Simulation summary

BiTi<sub>3</sub>Te(001) (P2<sub>1</sub>/m), slab: large by RPBE => RPBE adsorption energy of COOH -1.08 eV, RPBE adsorption energy of HCOO -2.54 eV, ΔE_COOH* − ΔE_HCOO* calculated with RPBE 1.461 eV
sodium orthotitanate (Cmcm) by DFT-HSE06 => calculated bandgap energy 4.87 eV
Zr2Al (I4/mcm), (101) surface by DFT-r2SCAN => surface formation energy 1.77 J/m²
TiZr<sub>2</sub>O<sub>6</sub> (P4<sub>2</sub>/mnm) by r²SCAN+rVV10 => D<sub>calc</sub> 5.05 g/cm³, energy above the lowest-energy combination of other phases 75 meV per atom, cohesive energy 7.36 eV/atom
CuAg<sub>3</sub>La<sub>12</sub>Ge<sub>4</sub>S<sub>28</sub> (P3) by r²SCANh => D<sub>calc</sub> 4.83 g/cm³, energy above the lowest-energy combination of other phases 0 meV per atom
monoclinic AlNd2Ge2As4 (C2/m, #12) by DFT-r2SCAN => bulk elastic modulus 40 GPa
BeGeAs2 (I-42d) by the study of doping limits (r²SCAN+rVV10, against HSE06's band edges) => CBM energy minus n-type Fermi-level pinning energy 0.134 eV, p-type Fermi level limit above E<sub>v</sub> -0.47 eV
VNiTe<sub>2</sub>(010) (Pmna) by DFT-r2SCAN => E<sub>ads</sub>(H) from r2SCAN 0.39 eV, ΔE_OH* (r2SCAN) 1.333 eV, atomic hydrogen adsorption energy minus OH adsorption energy from the r²SCAN meta-GGA -0.94 eV